Computed values

[r2SCAN] ZnCdTe2 (space group P-4m2), 1 + 1 superlattice: density = 5.655 g cm⁻³, mean nearest-neighbour distance = 2.708 Å, unit-cell edge length a = 4.462 Å, c-axis lattice parameter = 6.387 Å, average distance d_avg from Cd to the 4 nearest atoms = 2.821 Å, average distance d_avg from Zn to the 4 nearest atoms = 2.670 Å
[r2SCAN] Pd2CuSn (space group Fmmm): density = 10.70 g cm⁻³, mean nearest-neighbour distance = 2.747 Å, average distance d_avg from Sn to the 12 nearest atoms = 2.795 Å; vs expt.: Pd2CuSn (cabriite, Pmmm): density 10.73 g/cm³ (X-ray density)
[r2SCAN] MgCdZn2Te3S (space group Cm): density = 4.934 g cm⁻³, mean nearest-neighbour distance = 2.551 Å, unit-cell edge length a = 14.28 Å, b lattice parameter = 4.316 Å, c-axis lattice parameter = 7.576 Å, conventional unit-cell parameter β = 100.3 deg
[r2SCAN] C15 TiCo2 (space group Fd-3m), +2% equibiaxial strain in (110): density = 7.542 g cm⁻³, mean nearest-neighbour distance = 2.452 Å, min. Ti–1NN distance = 2.711 Å, longest Ti–neighbour distance in the first coordination sphere = 2.894 Å, out-of-plane strain normal to (110) = -1.433 %
[HSE06] MgSbAs (space group I212121): density = 4.502 g cm⁻³, mean nearest-neighbour distance = 2.650 Å, unit-cell edge length a = 4.818 Å, b lattice parameter = 7.786 Å, c-axis lattice parameter = 8.693 Å, average distance d_avg from As to the 4 nearest atoms = 2.653 Å
[r2SCAN] Sr2La2NaLiS2Se4 (space group Amm2): density = 4.440 g cm⁻³, mean nearest-neighbour distance = 2.718 Å, unit-cell edge length a = 10.92 Å, b lattice parameter = 4.323 Å, c-axis lattice parameter = 13.67 Å, average distance d_avg from Na to the 4 nearest atoms = 2.662 Å
[r2SCAN+D3(BJ)] NbW3O8 (space group R3m): density = 9.224 g cm⁻³, mean nearest-neighbour distance = 2.028 Å, unit-cell edge length a = 5.706 Å, c-axis lattice parameter = 14.80 Å, average distance d_avg from Nb to the 6 nearest atoms = 2.073 Å, average distance d_avg from W to the 6 nearest atoms = 2.028 Å
[r2SCAN] Cs2V2TeSSe4 (space group P1): density = 4.337 g cm⁻³, mean nearest-neighbour distance = 2.586 Å, unit-cell edge length a = 6.214 Å, b lattice parameter = 7.433 Å, c-axis lattice parameter = 8.003 Å, average distance d_avg from S to the 2 nearest atoms = 2.223 Å
[r2SCAN] Mg2AgHg3 (space group R-3m): density = 9.632 g cm⁻³, mean nearest-neighbour distance = 2.951 Å, unit-cell edge length a = 5.789 Å, c-axis lattice parameter = 13.51 Å, average distance d_avg from Hg to the 6 nearest atoms = 2.864 Å
[r2SCAN] MgGe2 (space group R-3m): density = 4.548 g cm⁻³, mean nearest-neighbour distance = 2.648 Å, unit-cell edge length a = 3.916 Å, c-axis lattice parameter = 13.99 Å, average Ge-site bond length (3 nearest neighbors) = 2.542 Å
[r2SCAN] Ba2HgBiSb (space group P21/m): density = 6.790 g cm⁻³, mean nearest-neighbour distance = 3.218 Å, unit-cell edge length a = 8.875 Å, b lattice parameter = 5.206 Å, c-axis lattice parameter = 9.255 Å, conventional unit-cell parameter β = 112.8 deg
[r2SCAN] Cd3Al3SbAs2Se3 (space group Cm): density = 4.831 g cm⁻³, mean nearest-neighbour distance = 2.505 Å, unit-cell edge length a = 7.265 Å, b lattice parameter = 12.59 Å, c-axis lattice parameter = 7.371 Å, conventional unit-cell parameter β = 109.1 deg